| formula | symmetry | system | theory | remark | isotropic component of the ⁹¹Zr hyperfine tensor [MHz] |
|---|---|---|---|---|---|
| monoclinic ZrO2 | P21/c | N on O's site next to N on O's site, charge +3, spin 1/2, on the O site with 3 Zr at a mean 2.09 Å and the O site with 3 Zr at a mean 2.09 Å, about C1 symmetry, nucleus: Zr with 5 O at 2.01 to 2.13 Å and 2 N at 2.30 to 2.36 Å, 2.3 Å from the atom with the most spin | DD-PBE0 on HSE06 geometries | the isotropic part is numerically unsure by about 3 MHz; the isotropic part lacks core polarization | 25.7 |